Simulation summary

When Al2HgLi2S5 (space group Cm, #8) is calculated with r²SCAN, the cell volume per atom is 21.0 Å3/atom.
When FeThB4 (space group Pbam, #55) (double counting: fixed, kelvin: 600) is calculated with r²SCAN+DMFT at 600 K with a fixed double counting, paramagnetic, the Eg (DMFT, paramagnetic) is 0.0 eV, the max. long-lived local moment mz (DMFT, PM phase) is 0.57 μB and the largest DMFT instantaneous local moment m_inst along the spin quantisation axis is 1.79 μB.
We ran r²SCAN+rVV10 on ordered Mg0.25Zn2.75Ni2Ge (space group Imm2, #44) and found that its calculated electronic band gap is 0.00 eV.
When AlCuF6 (space group R-3, #148) is calculated with r²SCAN+rVV10, the mass density is 4.10 g/cm³, the energy relative to competing phases is 34 meV per atom and the cohesive energy per atom is 4.42 eV per atom.
We ran HSE on MgZnAl2GeTe3 (space group Pmc21) and found that its hole Fermi surface complexity factor (HSE06) is 1.0, its minimum effective mass of holes over all directions at the HSE06 level is 0.45 m0, its largest eigenvalue of the HSE06 hole effective mass tensor is 1.74 m0, its smallest HSE06-calculated vertical energy distance from the hole band to the next band near the VB edge is 0.02 eV, its assured hole Fermi surface complexity factor (HSE06) is 1.0 and its assured valence-band density of states effective mass at the HSE06 level is 0.73 m0.
When the (100) surface of GaLaN (space group P4/nmm, #129) is calculated with DFT-LDA, the electron work function is 2.85 eV.
When Sn3CaO7 (space group P-1, #2) is calculated with r²SCAN, the magnetic moment per atom is 0.00 μB per atom.
When the (211) surface of K5C2N4Br (space group I4/mmm, #139) is calculated with r²SCAN+rVV10 (remark: may be polar), the specific surface energy is 0.52 J m⁻².
We ran r²SCAN on NaPd7CdTlB2 (space group Pmma) and found that its mass density is 9.99 g/cm³, its energy relative to competing phases is 67 meV per atom, its cohesive energy per atom is 4.06 eV per atom and its density of states at the Fermi energy is 0.35 per eV per atom.
When AlRu12Zr3C4 (space group P4/mmm, #123) is calculated with HSE, the calculated electronic band gap is 0.00 eV.
When La3Ba2As3S2 (space group I4/mmm, #139) is calculated with r²SCAN+rVV10, the mass density is 5.32 g/cm³, the energy relative to competing phases is 30 meV per atom and the cohesive energy per atom is 5.30 eV per atom.
We ran r²SCAN+D4 on bayerite (ATH) and found that its G-modulus is 27 GPa and its elastic modulus is 70 GPa.
When β-NaFeO2-type zinc germanium dinitride is calculated with r²SCAN, the magnetic moment per atom is 0.00 μB per atom.
When Al2ThLa9N5 (space group P4/mmm, #123) is calculated with GGA-PBEsol, the bulk elastic modulus is 83 GPa.
We ran r²SCAN+U+rVV10 on Cr9Si2O15(CH3)2(BO3) (space group P-3, #147) and found that its cell volume per atom is 10.3 Å3/atom.
We ran r²SCAN on Ti2Sc4C5 (space group C2/m, #12) and found that its magnetic moment per atom is 0.00 μB per atom.